Simulation summary

YCuMo2O8 [P-1, #2] by MACE-MPA-0 (machine-learned potential) (remark: without LO-TO splitting) → top optical phonon 827 cm-1
HfPd6In [P4/mmm, #123] by r2SCAN meta-GGA (remark: without LO-TO splitting) → top optical phonon 196 cm-1
NbVW2 [Cmmm, #65] by GGA-PBEsol (remark: without LO-TO splitting) → top optical phonon 268 cm-1
HgHI [P1, #1] by optB88-vdW (remark: without LO-TO splitting) → top optical phonon 4151 cm-1